Computed values

Calculations on Rb₂LiGaSb₂ in Ibam with r2SCAN+rVV10 yield an enthalpy of formation of -0.6 eV/atom.
With r2SCAN+rVV10, we obtain for CsSrInBr₆ in P312 an enthalpy of formation of -1.7 eV/atom.
Calculations on zinc molybdenum oxide (ZnMoO₄) in C2/m with r2SCAN yield an enthalpy of formation of -2.0 eV/atom. When ZnMoO4 (P-1) is measured, the formation enthalpy is -1139.7 kJ/mol.
With r2SCAN, we obtain for LaIrCd in Cmcm an enthalpy of formation of -0.6 eV/atom.